Q: What does HSE06 hybrid DFT give for the ordered Mg₀.₂₅Zn₀.₇₅F₂(110) surface [#8] (top layer F, then F and Zn, from the bulk band edges)?
A: The electron affinity (EA) is 3.14 eV.